DFT results

| crystal | space group | theory | remark | result |
|---|---|---|---|---|
| monoclinic Ba2O5Y2 | C2/m | EV93 | - | hole effective mass (harmonic mean over directions) 1.423 m_e |
| monoclinic Li2Nb3O16Ta3 | C2 | r2SCAN+D3(BJ) | - | hole effective mass (harmonic mean over directions) 1.883 m_e |
| tetragonal Na3O4Re | I-42m | LDA | - | hole effective mass (harmonic mean over directions) 4.843 m_e; Hill-averaged shear modulus G_H 22.69 GPa; Hill Young's modulus E_H 59.55 GPa; elastic stiffness coefficient c11 139.1 GPa; elastic stiffness coefficient c12 44.76 GPa |
| monoclinic Pt2Se5TeZr | Cm | r2SCAN+D3(BJ) | doubtful | hole effective mass (harmonic mean over directions) 0.758 m_e |
| cubic HgLiPtTa | F-43m | LDA | - | hole effective mass (harmonic mean over directions) 0.367 m_e |
| monoclinic AlGa2InSe6 | Cm | LDA | - | hole effective mass (harmonic mean over directions) 0.774 m_e |
| monoclinic AlGaI8Li2 | C2 | LMBJ | doubtful | hole effective mass (harmonic mean over directions) 1.855 m_e |
| monoclinic Ge2SSe3Sn2 | Pm | r²SCAN | - | hole effective mass (harmonic mean over directions) 0.435 m_e |